Simulation summary

Within LDA, AlGa3TeSeS2 (P1, no. 1) (P1 ordering, 0% unlike pairs) (remark: doubtful: it includes the strain energy of another functional's geometry) is found to have a relative energy vs. Cm ordering of 28.28 meV atom⁻¹. Pt4FeZn3 (I4/mmm, no. 139) was studied in rMS-RPBEl, where its near-Fermi-level density of states (DOS, window half-width ≈ 0.2 eV) equals 0.264 states/eV per atom, its spin polarisation near the Fermi level equals -18.53 % and its largest local spin magnetic moment μ_spin equals 3.324 μ_B. La4GeAsSe2 (Imma, no. 74) (Imma ordering, 62% unlike pairs) was studied in MS-PBEl (remark: doubtful: it includes the strain energy of another functional's geometry), where its formation enthalpy equals -1.70 eV atom⁻¹. Within PBEsol, Ga3Al3P4N2 (P3m1, no. 156) ((11-20) biaxial strain, ε = -3.6%) is found to have an atomic volume of 16.1 Å³ per atom. Within r2SCAN, ZnPbSn4N2 (P-6m2, no. 187) is found to have a near-Fermi-level density of states (DOS, window half-width ≈ 0.2 eV) of 0.289 states/eV per atom. Within r2SCAN, Fe2PtAl3 (P4/mmm, no. 123) (under uniaxial strain of +2% in the [100] direction) is found to have a magnetization M of 0.10 μB/atom. Cs2Cu2Cd2Se3S (Cm, no. 8) (under uniaxial strain of +1.5% in the [100] direction) was studied in SevenNet-l3i5 (machine-learned potential), where its atomic volume equals 30.9 Å³ per atom. Within r2SCAN+SOC, Gd2B3C2 (Cmmm, no. 65) is found to have a computed Eg of 0.00 eV.